CaMnF6 (calcium manganese fluoride) (space group C2/m) | r2SCAN meta-GGA | minimum nearest-neighbour distance for Mn: 1.808 Å